Relaxed structures from a DFT study of Zr on B's site at the coherent twin boundary on (111) in BP (F-43m); a rotation twin

They can include metastable forms, forms that only their symmetry keeps from distorting, and reference structures, such as a clean host or a free molecule. Many lattices were held, and may come from another functional. Learned potentials proposed many of the starting structures, and made any amorphous part.

A periodic cell with the fault and a point defect at one site (167 B, 168 P and 1 Zr atoms, charge +1), relaxed in r2SCAN:
336
Lattice="9.6139 -5.5506 0 0 11.1011 0 0 0 36.678" pbc="T T T"
P 4.79 -2.741 1.89
P 8.008 -2.744 1.905
P 0.001 0.023 1.913
P 3.21 0.029 1.904
P 6.411 0.026 1.914
P 1.608 2.806 1.906
P 4.826 2.81 1.89
P 8.015 2.8 1.91
P 0.001 5.582 1.919
P 3.205 5.577 1.914
P 6.406 5.58 1.904
P 1.601 8.351 1.91
B 6.384 -3.659 2.522
B 3.232 1.892 2.522
B 1.607 -0.901 2.561
B 4.806 -0.898 2.564
B 8.013 -0.896 2.57
B 0.001 1.878 2.557
B 6.416 1.877 2.566
B 8.009 4.649 2.561
B 1.603 4.654 2.57
B 4.81 4.653 2.564
B 0.001 7.434 2.578
B 3.2 7.428 2.567
P 6.367 -3.651 4.459
P 1.611 -0.906 4.521
P 4.805 -0.898 4.53
P 8.012 -0.892 4.532
P 0.001 1.88 4.515
P 3.249 1.899 4.459
P 6.42 1.875 4.531
P 8.005 4.645 4.521
P 1.604 4.658 4.532
P 4.81 4.653 4.529
P 0.001 7.449 4.548
P 3.196 7.426 4.531
B 7.953 -4.581 5.064
B 1.663 0.97 5.063
B 3.208 -1.829 5.196
B 6.407 -1.821 5.179
B 4.823 0.95 5.184
B 8.022 0.958 5.2
B 0.001 3.723 5.174
B 3.209 3.73 5.179
B 6.408 3.721 5.196
B 1.594 6.508 5.2
B 4.793 6.501 5.184
B 0.001 9.309 5.221
P 1.996 1.022 6.948
P 7.62 6.573 6.948
P 0.001 3.712 7.13
P 3.211 -1.85 7.165
P 6.392 -1.809 7.151
P 4.886 0.936 7.161
P 8.038 0.956 7.167
P 3.224 3.741 7.15
P 6.405 3.701 7.165
P 1.578 6.506 7.167
P 4.73 6.487 7.161
P 0.001 9.38 7.21
B 4.804 -2.771 7.826
B 7.964 -2.743 7.795
B 3.341 -0.017 7.828
B 6.457 0.027 7.825
B 1.652 2.808 7.795
B 4.812 2.779 7.825
B 8.035 2.815 7.842
B 6.275 5.533 7.828
B 0.001 5.562 7.83
B 3.158 5.577 7.824
B 1.581 8.366 7.842
Zr 0.001 0.839 8.154
P 8.006 -2.801 9.819
P 3.221 -0.025 9.822
P 6.416 -0.028 9.817
P 1.61 2.749 9.819
P 4.818 2.748 9.816
P 8.005 2.735 9.835
P 0.001 5.535 9.817
P 3.2 5.523 9.816
P 6.395 5.526 9.822
P 1.611 8.285 9.835
P 4.799 8.299 9.817
P 0.001 10.913 10.262
B 6.393 -1.883 10.483
B 1.628 0.887 10.545
B 4.815 0.9 10.488
B 8.007 0.889 10.492
B 0.001 3.683 10.469
B 3.223 3.668 10.483
B 6.411 3.674 10.488
B 1.609 6.44 10.492
B 7.988 6.437 10.545
B 4.801 6.45 10.488
B 3.205 9.225 10.488
B 0.001 9.068 10.615
P 0.001 3.672 12.444
P 6.408 -1.88 12.451
P 1.627 0.909 12.495
P 4.814 0.899 12.453
P 8.013 0.891 12.459
P 3.209 3.67 12.451
P 6.409 3.674 12.452
P 1.604 6.441 12.459
P 4.803 6.45 12.453
P 7.989 6.46 12.495
P 0.002 9.156 12.539
P 3.208 9.224 12.452
B 4.809 -0.95 13.103
B 8.011 -0.957 13.101
B 0.001 1.828 13.11
B 3.223 1.829 13.127
B 6.413 1.823 13.105
B 1.606 4.593 13.101
B 4.808 4.6 13.103
B 8.009 4.589 13.121
B 3.204 7.373 13.105
B 6.393 7.38 13.127
B 1.608 10.139 13.121
B 0.002 7.329 13.16
P 4.81 -0.95 15.068
P 8.013 -0.955 15.069
P 0.002 1.826 15.073
P 3.215 1.828 15.082
P 6.412 1.825 15.069
P 1.604 4.596 15.069
P 4.808 4.6 15.068
P 8.01 4.597 15.079
P 0.002 7.352 15.101
P 3.205 7.376 15.069
P 6.402 7.379 15.082
P 1.608 10.148 15.079
B 8.011 -2.801 15.723
B 3.21 -0.025 15.724
B 6.412 -0.026 15.718
B 1.606 2.749 15.723
B 8.013 2.745 15.728
B 4.814 2.753 15.726
B 0.002 5.51 15.736
B 3.205 5.525 15.718
B 6.407 5.526 15.724
B 1.604 8.296 15.728
B 4.803 8.303 15.727
B 0.002 11.075 15.721
P 8.013 -2.797 17.684
P 3.208 -0.022 17.684
P 6.412 -0.022 17.68
P 1.605 2.753 17.684
P 4.812 2.755 17.685
P 8.012 2.752 17.686
P 0.002 5.52 17.691
P 3.206 5.529 17.68
P 6.409 5.529 17.684
P 1.605 8.303 17.686
P 4.806 8.306 17.685
P 0.002 11.08 17.682
B 6.41 -1.871 18.332
B 1.605 0.904 18.332
B 4.81 0.905 18.333
B 8.013 0.902 18.334
B 0.002 3.675 18.339
B 3.207 3.68 18.332
B 6.412 3.68 18.336
B 1.604 6.452 18.334
B 4.807 6.455 18.333
B 8.013 6.455 18.332
B 0.002 9.23 18.333
B 3.206 9.231 18.336
P 6.411 -1.867 20.292
P 1.605 0.908 20.293
P 4.81 0.909 20.293
P 8.013 0.907 20.293
P 0.002 3.681 20.296
P 3.207 3.684 20.292
P 6.412 3.684 20.295
P 1.605 6.458 20.293
P 4.808 6.459 20.293
P 8.013 6.459 20.293
P 0.002 9.234 20.293
P 3.206 9.235 20.295
B 4.809 -0.941 20.943
B 8.013 -0.942 20.944
B 0.002 1.833 20.944
B 3.207 1.834 20.942
B 6.412 1.834 20.943
B 1.604 4.609 20.944
B 4.809 4.61 20.943
B 8.014 4.61 20.943
B 0.002 7.385 20.942
B 3.206 7.385 20.943
B 6.411 7.385 20.942
B 1.604 10.16 20.943
P 4.809 -0.936 22.902
P 8.014 -0.937 22.903
P 0.002 1.838 22.903
P 3.207 1.839 22.902
P 6.412 1.839 22.902
P 1.605 4.614 22.902
P 4.809 4.614 22.902
P 8.014 4.614 22.902
P 0.002 7.389 22.902
P 3.207 7.389 22.902
P 6.411 7.39 22.902
P 1.604 10.165 22.902
B 8.014 -2.786 23.552
B 3.207 -0.01 23.552
B 6.412 -0.01 23.553
B 1.605 2.765 23.552
B 4.809 2.765 23.552
B 8.014 2.765 23.552
B 0.002 5.54 23.552
B 3.207 5.54 23.553
B 6.411 5.54 23.552
B 1.604 8.315 23.552
B 4.809 8.316 23.552
B 0.002 11.09 23.553
P 8.014 -2.78 25.51
P 3.207 -0.005 25.51
P 6.412 -0.005 25.51
P 1.605 2.77 25.51
P 4.809 2.77 25.51
P 8.014 2.77 25.51
P 0.002 5.545 25.51
P 3.207 5.545 25.51
P 6.412 5.546 25.51
P 1.605 8.321 25.51
P 4.809 8.321 25.51
P 0.002 11.096 25.51
B 6.412 -1.854 26.162
B 1.605 0.921 26.162
B 4.809 0.921 26.162
B 8.014 0.921 26.162
B 0.002 3.696 26.162
B 3.207 3.696 26.162
B 6.412 3.696 26.162
B 1.604 6.472 26.162
B 4.809 6.472 26.162
B 8.014 6.472 26.162
B 0.002 9.247 26.162
B 3.207 9.247 26.162
P 8.013 -4.623 28.144
P 3.207 -1.848 28.144
P 6.411 -1.848 28.144
P 1.604 0.927 28.144
P 4.809 0.927 28.144
P 8.014 0.927 28.144
P 0.002 3.702 28.144
P 3.207 3.702 28.144
P 6.411 3.703 28.144
P 1.604 6.478 28.144
P 4.809 6.478 28.144
P 0.002 9.253 28.144
B 4.809 -2.772 28.8
B 8.014 -2.772 28.8
B 0.002 0.004 28.799
B 3.207 0.003 28.8
B 6.411 0.003 28.8
B 1.605 2.779 28.8
B 4.809 2.778 28.8
B 8.014 2.779 28.8
B 0.002 5.554 28.8
B 3.207 5.554 28.8
B 6.411 5.554 28.8
B 1.604 8.329 28.8
P 4.809 -2.767 30.756
P 8.013 -2.767 30.756
P 0.002 0.01 30.754
P 3.206 0.009 30.755
P 6.411 0.009 30.755
P 1.604 2.784 30.756
P 4.809 2.784 30.756
P 8.014 2.784 30.756
P 0.002 5.559 30.756
P 3.206 5.559 30.755
P 6.411 5.559 30.756
P 1.604 8.335 30.756
B 6.411 -3.69 31.407
B 1.603 -0.914 31.406
B 4.809 -0.915 31.406
B 8.013 -0.915 31.407
B 0.002 1.861 31.407
B 3.207 1.86 31.407
B 6.412 1.86 31.406
B 1.604 4.635 31.407
B 4.809 4.635 31.406
B 8.014 4.636 31.406
B 0.002 7.41 31.408
B 3.206 7.41 31.406
P 6.411 -3.685 33.366
P 1.602 -0.909 33.363
P 4.808 -0.91 33.364
P 8.013 -0.91 33.365
P 0.002 1.866 33.366
P 3.206 1.865 33.366
P 6.412 1.865 33.364
P 1.604 4.641 33.365
P 4.809 4.641 33.364
P 8.015 4.641 33.363
P 0.001 7.416 33.366
P 3.205 7.416 33.364
B 8.014 -4.609 34.018
B 3.203 -1.833 34.012
B 6.41 -1.833 34.017
B 1.604 0.942 34.018
B 4.81 0.941 34.016
B 8.013 0.941 34.018
B 0.002 3.718 34.017
B 3.207 3.717 34.017
B 6.414 3.718 34.012
B 1.604 6.492 34.018
B 4.807 6.492 34.016
B 0.002 9.267 34.017
P 8.013 -4.604 35.977
P 3.201 -1.827 35.967
P 6.408 -1.828 35.975
P 1.603 0.947 35.977
P 4.811 0.947 35.974
P 8.013 0.946 35.978
P 0.001 3.725 35.976
P 3.208 3.723 35.975
P 6.416 3.724 35.967
P 1.603 6.497 35.978
P 4.806 6.498 35.974
P 0.001 9.272 35.976
B 8.013 -2.751 36.626
B 4.798 -2.748 36.616
B 0.002 0.021 36.631
B 3.207 0.022 36.625
B 6.411 0.022 36.631
B 1.604 2.8 36.626
B 4.818 2.802 36.616
B 8.014 2.797 36.628
B 0.001 5.575 36.634
B 3.206 5.573 36.631
B 6.41 5.572 36.624
B 1.603 8.347 36.628

A periodic cell with the fault and a point defect at one site (167 B, 168 P and 1 Zr atoms, charge +1), relaxed in r2SCAN:
336
Lattice="9.6139 -5.5506 0 0 11.1011 0 0 0 36.678" pbc="T T T"
P 7.985 -2.786 1.905
P 3.183 -0.01 1.912
P 6.387 -0.012 1.916
P 9.594 -0.032 1.891
P 1.583 2.762 1.911
P 4.781 2.761 1.921
P 7.988 2.757 1.907
P 3.183 5.538 1.916
P 6.381 5.539 1.907
P 9.595 5.54 1.914
P 1.58 8.309 1.905
P 4.769 8.325 1.891
B 9.592 1.807 2.524
B 6.361 7.404 2.524
B 9.592 -3.708 2.562
B 4.782 -0.933 2.568
B 7.99 -0.94 2.566
B 3.176 1.834 2.579
B 6.385 1.837 2.571
B 1.583 4.608 2.568
B 4.783 4.612 2.571
B 7.989 4.613 2.558
B 3.181 7.39 2.566
B 1.585 10.162 2.562
P 9.595 -3.702 4.522
P 4.782 -0.927 4.533
P 7.991 -0.94 4.531
P 3.165 1.828 4.549
P 6.383 1.835 4.534
P 9.594 1.79 4.46
P 1.587 4.606 4.533
P 4.78 4.611 4.534
P 7.987 4.612 4.517
P 3.181 7.391 4.531
P 6.346 7.415 4.461
P 1.591 10.161 4.522
B 9.607 3.628 5.064
B 7.945 6.507 5.065
B 9.596 -1.857 5.197
B 6.382 -1.848 5.186
B 1.554 0.898 5.223
B 4.776 0.919 5.202
B 7.99 0.909 5.18
B 3.183 3.678 5.202
B 6.391 3.691 5.176
B 1.589 6.452 5.185
B 4.782 6.466 5.181
B 3.19 9.24 5.197
P 7.733 -4.332 6.95
P 0.114 8.864 6.949
P 6.401 3.696 7.131
P 6.362 -1.786 7.162
P 9.612 -1.844 7.167
P 1.492 0.862 7.212
P 4.77 0.934 7.168
P 7.988 0.891 7.152
P 3.193 3.665 7.168
P 1.633 6.404 7.162
P 4.765 6.473 7.152
P 3.209 9.247 7.166
B 4.804 -2.772 7.827
B 7.961 -2.648 7.83
B 3.161 0.001 7.843
B 6.365 0.03 7.826
B 1.581 2.738 7.843
B 8.01 2.719 7.796
B 4.799 2.772 7.831
B 0.001 5.547 7.827
B 3.207 5.499 7.826
B 6.359 5.578 7.796
B 1.687 8.219 7.829
Zr 8.889 5.132 8.156
P 4.828 -2.751 9.818
P 8.028 -2.748 9.823
P 3.246 0.016 9.836
P 6.433 0.02 9.818
P 1.636 2.804 9.836
P 4.823 2.785 9.819
P 8.04 2.784 9.82
P 0.031 5.558 9.818
P 3.234 5.561 9.818
P 6.43 5.572 9.821
P 1.634 8.327 9.822
P 0.165 0.096 10.264
B 8.035 -4.584 10.547
B 3.229 -1.835 10.49
B 6.43 -1.83 10.49
B 4.844 0.94 10.493
B 8.05 0.928 10.485
B 0.025 3.715 10.49
B 3.235 3.724 10.493
B 6.426 3.711 10.47
B 1.63 6.484 10.489
B 4.828 6.509 10.485
B 0.047 9.25 10.547
B 1.763 1.018 10.617
P 6.436 3.716 12.445
P 8.016 -4.596 12.496
P 3.231 -1.837 12.453
P 6.431 -1.831 12.454
P 4.84 0.944 12.46
P 8.041 0.939 12.453
P 1.687 0.974 12.541
P 0.024 3.717 12.454
P 3.237 3.719 12.46
P 1.63 6.485 12.454
P 4.834 6.495 12.453
P 0.028 9.24 12.497
B 6.421 -3.674 13.128
B 1.638 -0.909 13.122
B 4.832 -0.908 13.107
B 8.035 -0.911 13.105
B 0.032 1.873 13.122
B 6.441 1.866 13.103
B 1.629 4.639 13.106
B 4.836 4.645 13.102
B 8.033 4.638 13.111
B 0.029 7.397 13.128
B 3.229 7.415 13.104
B 3.269 1.887 13.162
P 6.427 -3.681 15.083
P 1.631 -0.913 15.081
P 4.831 -0.911 15.071
P 8.036 -0.911 15.069
P 0.025 1.868 15.08
P 3.25 1.875 15.103
P 6.438 1.866 15.07
P 1.627 4.638 15.07
P 4.836 4.642 15.07
P 8.035 4.638 15.074
P 0.027 7.405 15.083
P 3.23 7.414 15.069
B 4.826 -2.759 15.728
B 8.034 -2.759 15.726
B 0.025 0.013 15.722
B 3.233 0.016 15.729
B 6.433 0.014 15.719
B 1.631 2.791 15.729
B 4.844 2.797 15.738
B 8.038 2.787 15.724
B 0.024 5.558 15.728
B 3.23 5.563 15.719
B 6.433 5.566 15.724
B 1.628 8.336 15.726
P 4.825 -2.763 17.686
P 8.032 -2.762 17.686
P 0.021 0.011 17.684
P 3.227 0.011 17.688
P 6.43 0.012 17.682
P 1.624 2.788 17.688
P 4.836 2.791 17.693
P 8.033 2.786 17.685
P 0.021 5.558 17.687
P 3.226 5.561 17.682
P 6.43 5.562 17.685
P 1.625 8.335 17.686
B 8.032 -4.614 18.334
B 3.224 -1.84 18.338
B 6.428 -1.838 18.334
B 1.623 0.936 18.334
B 4.829 0.937 18.335
B 8.032 0.935 18.334
B 0.02 3.71 18.338
B 3.227 3.712 18.336
B 6.434 3.713 18.34
B 1.623 6.484 18.334
B 4.826 6.487 18.334
B 0.021 9.261 18.334
P 8.028 -4.617 20.294
P 3.22 -1.842 20.296
P 6.425 -1.842 20.294
P 1.618 0.933 20.294
P 4.824 0.933 20.295
P 8.027 0.933 20.294
P 0.016 3.708 20.296
P 3.221 3.709 20.295
P 6.428 3.71 20.298
P 1.619 6.483 20.294
P 4.823 6.484 20.294
P 0.017 9.259 20.294
B 6.424 -3.693 20.943
B 1.617 -0.918 20.945
B 4.822 -0.918 20.945
B 8.026 -0.918 20.945
B 0.015 1.857 20.945
B 3.22 1.858 20.944
B 6.425 1.858 20.945
B 1.617 4.633 20.945
B 4.823 4.633 20.945
B 8.028 4.634 20.946
B 0.015 7.408 20.943
B 3.219 7.408 20.945
P 6.42 -3.696 22.903
P 1.613 -0.921 22.904
P 4.817 -0.921 22.904
P 8.022 -0.921 22.904
P 0.01 1.854 22.904
P 3.215 1.855 22.903
P 6.42 1.854 22.904
P 1.613 4.63 22.904
P 4.818 4.63 22.904
P 8.023 4.63 22.904
P 0.01 7.405 22.903
P 3.215 7.405 22.904
B 4.816 -2.772 23.554
B 8.021 -2.772 23.554
B 0.01 0.004 23.555
B 3.214 0.004 23.554
B 6.419 0.004 23.554
B 1.612 2.779 23.554
B 4.816 2.779 23.554
B 8.021 2.779 23.554
B 0.009 5.554 23.554
B 3.214 5.554 23.554
B 6.419 5.554 23.554
B 1.612 8.329 23.553
P 4.812 -2.774 25.511
P 8.016 -2.774 25.511
P 0.005 0.001 25.512
P 3.21 0.001 25.512
P 6.414 0.001 25.512
P 1.607 2.776 25.511
P 4.812 2.776 25.511
P 8.017 2.776 25.511
P 0.005 5.552 25.511
P 3.209 5.551 25.511
P 6.414 5.552 25.512
P 1.607 8.327 25.511
B 8.015 -4.625 26.163
B 3.208 -1.85 26.163
B 6.413 -1.85 26.163
B 1.606 0.925 26.164
B 4.811 0.925 26.163
B 8.015 0.926 26.164
B 0.004 3.701 26.163
B 3.208 3.701 26.164
B 6.413 3.701 26.163
B 1.606 6.476 26.163
B 4.811 6.476 26.163
B 0.004 9.251 26.163
P 6.407 -1.853 28.145
P 9.612 -1.853 28.145
P 1.601 0.922 28.145
P 4.805 0.922 28.145
P 8.01 0.922 28.145
P 3.203 3.697 28.146
P 6.408 3.697 28.146
P 9.612 3.697 28.145
P 1.601 6.473 28.145
P 4.805 6.473 28.145
P 8.01 6.473 28.145
P 3.203 9.248 28.145
B 8.009 -2.779 28.801
B 3.202 -0.003 28.801
B 6.407 -0.003 28.801
B 9.612 -0.003 28.802
B 1.6 2.772 28.802
B 4.804 2.772 28.802
B 8.009 2.772 28.802
B 3.202 5.547 28.801
B 6.407 5.547 28.802
B 9.611 5.547 28.801
B 1.6 8.323 28.801
B 4.804 8.323 28.802
P 8.004 -2.781 30.757
P 3.197 -0.005 30.757
P 6.402 -0.006 30.757
P 9.607 -0.006 30.757
P 1.595 2.769 30.757
P 4.8 2.769 30.757
P 8.004 2.769 30.758
P 3.197 5.545 30.757
P 6.402 5.545 30.757
P 9.606 5.544 30.756
P 1.595 8.32 30.757
P 4.799 8.32 30.758
B 9.605 -3.708 31.407
B 4.798 -0.931 31.408
B 8.003 -0.931 31.408
B 3.197 1.844 31.409
B 6.401 1.844 31.409
B 9.606 1.844 31.409
B 1.595 4.619 31.408
B 4.799 4.619 31.408
B 8.003 4.619 31.409
B 3.196 7.395 31.408
B 6.401 7.395 31.409
B 1.593 10.17 31.407
P 9.6 -3.711 33.365
P 4.793 -0.933 33.366
P 7.998 -0.934 33.365
P 3.192 1.842 33.368
P 6.396 1.841 33.367
P 9.601 1.841 33.368
P 1.59 4.616 33.366
P 4.794 4.617 33.366
P 7.997 4.616 33.368
P 3.191 7.393 33.366
P 6.396 7.392 33.368
P 1.587 10.169 33.365
B 6.395 -1.858 34.018
B 9.6 -1.862 34.013
B 1.588 0.916 34.019
B 4.793 0.917 34.02
B 7.997 0.915 34.018
B 3.191 3.692 34.02
B 6.394 3.691 34.019
B 9.599 3.692 34.019
B 1.589 6.466 34.018
B 4.792 6.467 34.018
B 7.997 6.466 34.019
B 3.188 9.244 34.014
P 6.389 -1.859 35.976
P 9.596 -1.866 35.969
P 1.585 0.915 35.978
P 4.789 0.915 35.979
P 7.994 0.912 35.976
P 3.187 3.69 35.979
P 6.389 3.688 35.978
P 9.595 3.69 35.978
P 1.585 6.463 35.976
P 4.787 6.466 35.976
P 7.993 6.464 35.979
P 3.182 9.244 35.969
B 7.993 -2.785 36.626
B 3.186 -0.009 36.63
B 6.391 -0.01 36.633
B 9.596 -0.022 36.618
B 1.585 2.764 36.629
B 4.787 2.764 36.636
B 7.99 2.763 36.628
B 3.186 5.54 36.633
B 6.388 5.539 36.628
B 9.596 5.54 36.632
B 1.584 8.315 36.626
B 4.779 8.321 36.618

A periodic cell with the fault and a point defect at one site (167 B, 168 P and 1 Zr atoms, charge +1), relaxed in r2SCAN:
336
Lattice="9.6139 -5.5506 0 0 11.1011 0 0 0 36.678" pbc="T T T"
P 4.799 -2.771 1.925
P 8.01 -2.776 1.938
P 0.002 -0.001 1.944
P 3.208 0.002 1.938
P 6.411 -0.001 1.934
P 1.607 2.774 1.938
P 4.818 2.78 1.925
P 8.015 2.772 1.938
P 0.002 5.539 1.925
P 3.206 5.55 1.934
P 6.409 5.553 1.938
P 1.602 8.322 1.938
B 6.397 -3.693 2.577
B 1.599 -0.923 2.599
B 4.807 -0.924 2.59
B 8.013 -0.928 2.59
B 0.002 1.843 2.599
B 3.22 1.858 2.577
B 6.413 1.85 2.59
B 1.604 4.623 2.59
B 4.81 4.626 2.59
B 8.018 4.628 2.599
B 0.002 7.384 2.577
B 3.204 7.401 2.59
P 6.375 -3.68 4.526
P 3.242 1.87 4.526
P 0.002 7.359 4.526
P 1.627 -0.939 4.576
P 4.81 -0.921 4.551
P 8.008 -0.927 4.551
P 6.415 1.846 4.551
P 0.001 1.876 4.576
P 1.609 4.623 4.551
P 4.807 4.63 4.551
P 7.99 4.612 4.576
P 3.202 7.396 4.551
B 7.944 -4.586 5.199
B 3.222 -1.86 5.223
B 6.404 -1.84 5.214
B 4.822 0.925 5.214
B 8.007 0.913 5.214
B 1.672 0.964 5.199
B 0.002 3.718 5.223
B 3.214 3.711 5.214
B 6.395 3.69 5.223
B 1.61 6.463 5.214
B 4.795 6.476 5.214
B 0.002 9.171 5.199
Zr 0.002 0 6.923
P 7.609 -4.393 7.155
P 3.215 -1.856 7.179
P 6.369 -1.795 7.18
P 4.877 0.933 7.18
P 7.987 0.86 7.18
P 2.008 1.158 7.155
P 0.001 3.71 7.179
P 6.402 3.694 7.179
P 3.248 3.755 7.181
P 1.631 6.411 7.18
P 4.74 6.484 7.181
P 0.001 8.784 7.155
B 4.806 -2.774 7.843
B 6.411 -0.001 7.846
B 4.811 2.776 7.842
B 0.002 5.547 7.842
B 3.206 5.55 7.846
B 7.961 -2.657 7.863
B 3.336 -0.015 7.863
B 7.936 2.67 7.863
B 1.656 2.894 7.863
B 6.281 5.535 7.863
B 1.681 8.22 7.863
P 0.002 0 9.704
P 4.809 -2.776 9.829
P 8.003 -2.765 9.833
P 3.221 0.003 9.833
P 6.411 -0.001 9.83
P 1.615 2.786 9.833
P 4.808 2.774 9.829
P 8.009 2.76 9.833
P 0.001 5.551 9.829
P 3.206 5.55 9.83
P 6.396 5.554 9.833
P 1.608 8.311 9.833
B 8.023 -4.632 10.446
B 1.593 0.919 10.446
B 0.001 9.263 10.446
B 3.209 -1.852 10.481
B 6.406 -1.847 10.491
B 4.814 0.927 10.491
B 8.012 0.918 10.491
B 0.001 3.703 10.481
B 3.211 3.704 10.491
B 6.408 3.698 10.481
B 1.604 6.469 10.491
B 4.803 6.477 10.491
P 8.016 -4.628 12.418
P 3.205 -1.85 12.442
P 6.408 -1.85 12.447
P 1.601 0.923 12.418
P 4.81 0.927 12.447
P 8.013 0.922 12.447
P 0.002 3.699 12.442
P 3.209 3.701 12.447
P 6.411 3.7 12.442
P 1.603 6.473 12.447
P 4.806 6.477 12.447
P 0.001 9.254 12.418
B 6.414 -3.703 13.087
B 1.601 -0.924 13.081
B 4.807 -0.925 13.095
B 8.013 -0.927 13.095
B 0.001 1.847 13.081
B 3.203 1.848 13.087
B 6.412 1.85 13.095
B 1.604 4.624 13.095
B 4.809 4.626 13.095
B 8.016 4.627 13.081
B 0.001 7.404 13.087
B 3.205 7.401 13.095
P 1.602 -0.924 15.047
P 0.001 1.848 15.047
P 8.014 4.626 15.047
P 6.412 -3.702 15.051
P 4.807 -0.925 15.056
P 8.013 -0.926 15.056
P 3.203 1.849 15.051
P 6.411 1.851 15.056
P 1.603 4.625 15.056
P 4.809 4.626 15.056
P 0.001 7.403 15.051
P 3.205 7.402 15.056
B 4.809 -2.776 15.704
B 8.014 -2.777 15.704
B 0.001 0 15.702
B 3.203 0 15.703
B 6.41 0 15.706
B 1.602 2.774 15.703
B 4.807 2.775 15.704
B 8.013 2.777 15.704
B 0.001 5.552 15.704
B 3.205 5.551 15.706
B 6.412 5.55 15.703
B 1.602 8.328 15.703
P 4.808 -2.775 17.667
P 8.013 -2.776 17.666
P 0 0 17.665
P 3.204 0 17.666
P 6.41 0 17.668
P 1.602 2.775 17.666
P 4.807 2.775 17.667
P 8.012 2.777 17.666
P 0.001 5.552 17.667
P 3.205 5.551 17.668
P 6.411 5.551 17.666
P 1.602 8.327 17.666
B 8.012 -4.626 18.319
B 6.41 -1.85 18.319
B 3.205 -1.85 18.318
B 1.602 0.925 18.319
B 4.807 0.925 18.319
B 8.012 0.926 18.319
B 0 3.701 18.318
B 3.204 3.7 18.319
B 6.41 3.701 18.318
B 1.603 6.477 18.319
B 4.808 6.476 18.319
B 0 9.252 18.319
P 8.012 -4.625 20.281
P 3.205 -1.849 20.281
P 6.41 -1.85 20.281
P 1.602 0.926 20.281
P 4.807 0.926 20.281
P 8.012 0.926 20.281
P 0 3.701 20.281
P 3.205 3.701 20.281
P 6.409 3.701 20.281
P 1.603 6.477 20.281
P 4.807 6.476 20.281
P 0 9.252 20.281
B 6.409 -3.7 20.934
B 1.602 -0.924 20.934
B 4.807 -0.925 20.933
B 8.012 -0.924 20.934
B 0 1.851 20.934
B 3.204 1.851 20.934
B 6.409 1.851 20.933
B 1.602 4.626 20.933
B 4.807 4.626 20.934
B 8.012 4.626 20.934
B 0 7.402 20.934
B 3.205 7.401 20.933
P 6.409 -3.7 22.896
P 1.602 -0.924 22.896
P 4.807 -0.924 22.896
P 8.012 -0.924 22.896
P 0 1.851 22.896
P 3.205 1.851 22.896
P 6.409 1.851 22.896
P 1.602 4.626 22.896
P 4.807 4.626 22.896
P 8.012 4.626 22.896
P 0 7.402 22.896
P 3.205 7.402 22.896
B 4.807 -2.775 23.548
B 8.012 -2.774 23.548
B 0 0.001 23.548
B 3.205 0.001 23.548
B 6.409 0.001 23.548
B 1.602 2.776 23.548
B 4.807 2.776 23.548
B 8.011 2.776 23.548
B 0 5.551 23.548
B 3.205 5.551 23.548
B 6.409 5.551 23.548
B 1.602 8.327 23.548
P 4.807 -2.775 25.509
P 8.012 -2.774 25.509
P 0 0.001 25.509
P 3.205 0.001 25.509
P 6.409 0.001 25.509
P 1.603 2.776 25.509
P 4.807 2.776 25.509
P 8.012 2.776 25.509
P 0 5.551 25.509
P 3.205 5.551 25.509
P 6.409 5.551 25.509
P 1.603 8.327 25.509
B 8.012 -4.625 26.164
B 3.205 -1.85 26.164
B 6.409 -1.85 26.164
B 1.603 0.926 26.164
B 4.807 0.926 26.164
B 8.012 0.926 26.164
B 0 3.701 26.164
B 3.205 3.701 26.164
B 6.409 3.701 26.164
B 1.602 6.476 26.164
B 4.807 6.476 26.164
B 0 9.252 26.164
P 8.012 -4.625 28.149
P 3.205 -1.85 28.149
P 6.41 -1.85 28.149
P 1.603 0.925 28.149
P 4.807 0.925 28.149
P 8.012 0.926 28.149
P 0 3.701 28.149
P 3.205 3.701 28.149
P 6.409 3.701 28.149
P 1.603 6.476 28.149
P 4.807 6.476 28.149
P 0 9.251 28.149
B 4.808 -2.775 28.808
B 8.012 -2.775 28.808
B 0 0 28.807
B 3.205 0 28.808
B 6.41 0 28.807
B 1.603 2.776 28.807
B 4.807 2.776 28.808
B 8.012 2.776 28.808
B 0.001 5.551 28.808
B 3.205 5.551 28.807
B 6.41 5.551 28.807
B 1.603 8.326 28.808
P 4.808 -2.775 30.766
P 8.012 -2.775 30.766
P 0 0 30.765
P 3.205 0 30.766
P 6.41 0 30.766
P 1.603 2.775 30.766
P 4.807 2.775 30.766
P 8.012 2.775 30.766
P 0.001 5.551 30.766
P 3.205 5.551 30.766
P 6.41 5.551 30.766
P 1.603 8.326 30.766
B 6.41 -3.7 31.42
B 1.603 -0.925 31.419
B 4.808 -0.925 31.42
B 8.012 -0.925 31.42
B 0.001 1.85 31.419
B 3.205 1.85 31.42
B 6.41 1.85 31.42
B 1.603 4.626 31.42
B 4.807 4.625 31.42
B 8.013 4.626 31.419
B 0.001 7.401 31.42
B 3.206 7.401 31.42
P 6.411 -3.701 33.382
P 1.603 -0.925 33.38
P 4.808 -0.926 33.381
P 8.013 -0.925 33.381
P 0.001 1.849 33.38
P 3.205 1.85 33.382
P 6.41 1.85 33.381
P 1.603 4.625 33.381
P 4.808 4.625 33.381
P 8.013 4.626 33.38
P 0.001 7.401 33.382
P 3.206 7.401 33.381
B 8.013 -4.626 34.036
B 6.411 -1.851 34.036
B 3.205 -1.85 34.034
B 1.603 0.925 34.036
B 4.807 0.924 34.036
B 8.013 0.926 34.036
B 0.001 3.699 34.034
B 3.205 3.7 34.036
B 6.411 3.701 34.034
B 1.604 6.476 34.036
B 4.809 6.475 34.036
B 0.001 9.252 34.036
P 8.014 -4.627 35.998
P 6.411 -1.851 35.998
P 3.204 -1.85 35.994
P 1.603 0.924 35.998
P 4.808 0.924 35.998
P 8.013 0.925 35.998
P 0.001 3.698 35.994
P 3.206 3.7 35.998
P 6.413 3.701 35.994
P 1.604 6.475 35.998
P 4.808 6.475 35.998
P 0.002 9.251 35.998
B 4.805 -2.774 36.647
B 4.812 2.777 36.646
B 0.002 5.546 36.646
B 8.015 -2.777 36.653
B 0.002 -0.001 36.656
B 3.204 -0.002 36.653
B 6.411 0 36.652
B 1.602 2.773 36.653
B 8.014 2.778 36.653
B 3.206 5.55 36.652
B 6.413 5.549 36.653
B 1.604 8.328 36.653
